With AMSET without the carriers' screening of phonons (r²SCAN's bands fitted to HSE06's, with spin-orbit coupling), we obtain for tetragonal SnGa<sub>4</sub>Sb<sub>2</sub>Te [I-4, #82] (temperature: 600, bands: hse06, carriers: electrons, doping: 19) a 1/τ<sub>POP</sub> (electrons, pure crystal, 600 K) of 11.4 per ps.

Calculations on tetragonal Ga<sub>2</sub>SbP [I-42d, #122] with AMSET without the carriers' screening of phonons (r²SCAN's bands fitted to HSE06's, with spin-orbit coupling) yield a 1/τ<sub>POP</sub> (electrons, pure crystal, 600 K) of 17.0 per ps.